Computed values

Zr3Ta4C7 (C2/m) was studied in LAK (remark: doubtful: it includes the strain energy of another functional's geometry), where its formation energy equals -0.83 eV/atom.

Within vdW-DF, Pd3P2S8 (P-3m1, #164) (remark: doubtful: it includes the strain energy of another functional's geometry) is found to have a formation energy of -0.37 eV/atom.